When an In atom (bonded to 5 O; 2.50 Å from the defect) at interstitial H (charge +1; as a hydroxyl; nearest metals In at 2.5 Å, Ga at 2.5 Å, Zn at 2.5 Å, In at 2.5 Å and In at 3.0 Å) in InGaZnO4 with an amorphous structure is calculated with r2SCAN (remark: such values missed their lab check, which had only other elements; a learned potential made the glass; the sign means little, as η is near 1), the ¹¹⁵In C_Q is -309 MHz and the asymmetry ηQ of the quadrupole coupling tensor is 0.98.